We ran HSE06+SOC on holes in CaZnF4 [I41/a] (remark: The holes are so heavy that they may hop rather than move in bands, which the calculation assumes) and found that its Seebeck coefficient S at T = 600 K and doping concentration 1e+18 cm⁻³ is 858 μV/K, its Seebeck coefficient S at T = 600 K and doping concentration 1e+19 cm⁻³ is 660 μV/K, its Seebeck coefficient S at T = 600 K and doping concentration 1e+20 cm⁻³ is 462 μV/K and its Seebeck coefficient S at T = 600 K and doping concentration 1e+21 cm⁻³ is 264 μV/K.